Computed values

* BeSiO₃ (Aem2, orthorhombic): PBEsol, Reuss's bound at 300 K PBEsol Reuss bulk modulus KR at 300 K 80 GPa
* KLi₂NbO₄ (Ama2, orthorhombic): PBEsol, Reuss's bound at 300 K PBEsol Reuss bulk modulus KR at 300 K 37 GPa
* K₂PdC₂ (P-3m1, trigonal): PBEsol, Reuss's bound at 300 K PBEsol Reuss bulk modulus KR at 300 K 24.5 GPa
* chalcopyrite CuBS₂: PBEsol, Reuss's bound at 300 K PBEsol Reuss bulk modulus KR at 300 K 123.1 GPa
* PtZnGa (F-43m, cubic): PBEsol, Reuss's bound at 300 K PBEsol Reuss bulk modulus KR at 300 K 123.4 GPa
* Tl₂HgGeTe₄ (I-42m, tetragonal): PBEsol, Reuss's bound at 300 K PBEsol Reuss bulk modulus KR at 300 K 22.6 GPa
* SrAlSiN₃ (P2₁, monoclinic): PBEsol, Reuss's bound at 300 K PBEsol Reuss bulk modulus KR at 300 K 161 GPa
* Y₂Ir₅B₄ (Fmmm, orthorhombic): PBEsol, Reuss's bound at 300 K PBEsol Reuss bulk modulus KR at 300 K 224.7 GPa
* Pd₄Sn₇Bi (P-43m, cubic): PBEsol, Reuss's bound at 300 K PBEsol Reuss bulk modulus KR at 300 K 86 GPa
* BiMg₂AlO₆ (R3, rhombohedral): PBEsol, Reuss's bound at 300 K PBEsol Reuss bulk modulus KR at 300 K 153.9 GPa
* YB₁₂ (yttrium dodecaboride) (Fm-3m, cubic): PBEsol, Reuss's bound at 300 K PBEsol Reuss bulk modulus KR at 300 K 215.8 GPa
* Sc2Ti2B5C (P-3m1): PBEsol, Reuss's bound at 300 K PBEsol Reuss bulk modulus KR at 300 K 168.8 GPa